Calculated properties

When C on the Si site at the coincidence interface between B20 CoSi(001) and O-terminated α-quartz SiO2(0001) (1.54 nm² of interface per solute atom, surface cell ratio 8:7, relative rotation 0°, residual SiO2 strain 2.9% / 1.8%) is calculated with PBEsol (remark: the same calculation in r2SCAN missed its lab check; an idealized interface, with no sites tried inside the SiO2; the partner has distorted; the host has moments that may be an artifact; the interface was relaxed in a higher electronic state; the conductor would break within itself first; the fracture surfaces are metastable; the bare oxygen-rich face may have a lower form), the change in Griffith work of interfacial separation per solute atom (Rice-Wang, negative if embrittling), solute on the CoSi fracture surface is -1.38 eV.
When Al in the Mo Σ17 (530)[001] symmetric tilt GB (bcc) (solute coverage of one atom per 0.87 nm²) is calculated with RPBE (remark: only its sign in r2SCAN was checked against measurements), the Rice-Wang strengthening energy per solute atom (positive = strengthening, negative = embrittling), solute in its most stable site on either fracture surface is -0.97 eV.
When N at the Mo(110)/Ti(0001) coincidence interface (solute coverage 1 atom per 1.05 nm², 15:14 coincidence cell, 0.4° rotation, Ti strained 1.4% and -0.6%) is calculated with r²SCAN (remark: this method missed its lab check; an idealized interface, with no sites tried inside the Ti; the partner has distorted; the host has moments that may be an artifact), the ΔW_sep per solute atom (Rice-Wang), solute on the Ti fracture surface, negative for embrittlement is 0.30 eV and the change in work of separation per unit area (solute on the Ti fracture surface) is 0.05 J/m².
We ran PBEsol on the Al_Si substitution at the CSL Σ5 (310)[001] symmetric tilt boundary in CaF2-structured CoSi2 (solute coverage of one atom per 0.89 nm²) (remark: not checked against measurements; the fracture surfaces are metastable; a lower, rearranged form isn't counted) and found that its Rice-Wang strengthening energy per solute atom (positive = strengthening, negative = embrittling), solute in its most stable site on either fracture surface is -0.04 eV.
When Ni segregated at the Σ9 (221)[1-10] symmetric tilt grain boundary in fcc Ag (solute coverage of one atom per 0.76 nm²) is calculated with r²SCAN (remark: only its sign was checked against measurements), the Rice-Wang strengthening energy per solute atom (positive = strengthening, negative = embrittling), solute in its most stable site on either fracture surface is 0.07 eV and the areal change in separation energy caused by the solute, for the most favorable site on either fracture surface is 0.01 J/m².
When the S_Al substitutional defect at the (112) symmetric [1-10]-tilt grain boundary in θ-CuAl2 (solute coverage of one atom per 0.83 nm²) is calculated with r²SCAN (remark: not checked against measurements; the fracture surfaces are metastable), the change in Griffith work of interfacial separation per solute atom (Rice-Wang, negative if embrittling), solute kept at the site where cleavage finds it is -1.47 eV, the ΔW_sep per unit area, no solute redistribution after cleavage is -0.28 J/m² and the solute segregation energy to the free surface of CuAl2, substitutional bulk reference, no migration to another surface site after cleavage (negative favours segregation) is -1.90 eV.
When Al solute at the Σ3 (111)[1-10] STGB in fcc Ir (solute coverage of one atom per 0.77 nm²) is calculated with r²SCAN (remark: only its sign was checked against measurements), the Rice-Wang strengthening energy per solute atom (positive = strengthening, negative = embrittling), solute in its most stable site on either fracture surface is -0.21 eV and the areal change in separation energy caused by the solute, for the most favorable site on either fracture surface is -0.04 J/m².
When As substituting for Si at the Σ5 (210)[001] symmetric tilt grain boundary in fluorite NiSi2 (one solute atom per 1.30 nm²) is calculated with RPBE (remark: not checked against measurements; the cut leaves faces that lie above the crystal's plain ones), the change in Griffith work of interfacial separation per solute atom (Rice-Wang, negative if embrittling), solute kept at the site where cleavage finds it is -0.43 eV.